| formula | space group | theory | result |
|---|---|---|---|
| Fr$_3$InS$_3$ | C2/m | r²SCAN+rVV10 | ⟨V$_{Bader}$⟩(Fr) 44.2 Å^3; ⟨V$_{Bader}$⟩(In) 19.2 Å^3; ⟨V$_{Bader}$⟩(S) 38.0 Å^3 |
| Li$_2$Zr$_2$Pt$_2$GaAl | P$\bar{4}$m2 | DFT (r2SCAN) | ⟨V$_{Bader}$⟩(Li) 3.2 Å^3; ⟨V$_{Bader}$⟩(Zr) 14.6 Å^3; ⟨V$_{Bader}$⟩(Pt) 31.0 Å^3; ⟨V$_{Bader}$⟩(Ga) 18.1 Å^3; ⟨V$_{Bader}$⟩(Al) 10.6 Å^3 |
| HfNiGa$_2$ | I4mm | DFT (r2SCAN) | ⟨V$_{Bader}$⟩(Hf) 14.1 Å^3; ⟨V$_{Bader}$⟩(Ni) 14.5 Å^3; ⟨V$_{Bader}$⟩(Ga) 15.6 Å^3 |
| RbGeSbS$_4$ | P2$_1$/c | r²SCAN+rVV10 | ⟨V$_{Bader}$⟩(Rb) 28.9 Å^3; ⟨V$_{Bader}$⟩(Ge) 12.6 Å^3; ⟨V$_{Bader}$⟩(Sb) 22.9 Å^3; ⟨V$_{Bader}$⟩(S) 31.9 Å^3 |
| Er$_3$CoSi$_3$ | C2/m | DFT (r2SCAN) | ⟨V$_{Bader}$⟩(Er) 16.5 Å^3; ⟨V$_{Bader}$⟩(Co) 15.5 Å^3; ⟨V$_{Bader}$⟩(Si) 22.6 Å^3 |
| K3AlTe3 | P21/c | r²SCAN+rVV10 | ⟨V$_{Bader}$⟩(K) 23.9 Å^3; ⟨V$_{Bader}$⟩(Al) 8.2 Å^3; ⟨V$_{Bader}$⟩(Te) 59.5 Å^3 |
| ZrPd$_{12}$In$_3$ | P4/mmm | DFT (r2SCAN) | ⟨V$_{Bader}$⟩(Zr) 12.3 Å^3; ⟨V$_{Bader}$⟩(Pd) 16.6 Å^3; ⟨V$_{Bader}$⟩(In) 14.7 Å^3 |
| La3Ag2Sn4 | C2/m | DFT (r2SCAN) | ⟨V$_{Bader}$⟩(La) 25.0 Å^3; ⟨V$_{Bader}$⟩(Ag) 24.8 Å^3; ⟨V$_{Bader}$⟩(Sn) 32.0 Å^3 |
| Sr12Ag6In | Im-3 | DFT (r2SCAN) | ⟨V$_{Bader}$⟩(Sr) 28.0 Å^3; ⟨V$_{Bader}$⟩(Ag) 45.4 Å^3; ⟨V$_{Bader}$⟩(In) 79.4 Å^3 |
| Mg$_8$IrAg$_2$ | C2/m | DFT (r2SCAN) | ⟨V$_{Bader}$⟩(Mg) 7.6 Å^3; ⟨V$_{Bader}$⟩(Ir) 59.6 Å^3; ⟨V$_{Bader}$⟩(Ag) 46.0 Å^3 |
| Ba$_3$AlO | Pm$\bar{3}$m | r²SCAN+rVV10 | ⟨V$_{Bader}$⟩(Ba) 30.3 Å^3; ⟨V$_{Bader}$⟩(Al) 54.0 Å^3; ⟨V$_{Bader}$⟩(O) 16.2 Å^3 |
| FeAl(BO$_3$)$_2$ | R$\bar{3}$ | r²SCAN+U | ⟨V$_{Bader}$⟩(Fe) 7.6 Å^3; ⟨V$_{Bader}$⟩(Al) 3.2 Å^3; ⟨V$_{Bader}$⟩(B) 1.4 Å^3; ⟨V$_{Bader}$⟩(O) 11.8 Å^3 |
| Sc11Pd4In9 | Cmmm | DFT (r2SCAN) | ⟨V$_{Bader}$⟩(Sc) 12.5 Å^3; ⟨V$_{Bader}$⟩(Pd) 24.9 Å^3; ⟨V$_{Bader}$⟩(In) 29.4 Å^3 |
| Au$_3$Sn$_2$Sb | C2/c | DFT (r2SCAN) | ⟨V$_{Bader}$⟩(Au) 26.5 Å^3; ⟨V$_{Bader}$⟩(Sn) 23.3 Å^3; ⟨V$_{Bader}$⟩(Sb) 25.7 Å^3 |
| TmHO | F$\bar{4}$3m | DFT (r2SCAN) | ⟨V$_{Bader}$⟩(Tm) 12.6 Å^3; ⟨V$_{Bader}$⟩(O) 13.9 Å^3; ⟨V$_{Bader}$⟩(H) 7.9 Å^3 |
| Ca$_2$InAlS$_5$ | Cmc2$_1$ | DFT (r2SCAN) | ⟨V$_{Bader}$⟩(Ca) 13.9 Å^3; ⟨V$_{Bader}$⟩(In) 15.0 Å^3; ⟨V$_{Bader}$⟩(Al) 5.0 Å^3; ⟨V$_{Bader}$⟩(S) 29.3 Å^3 |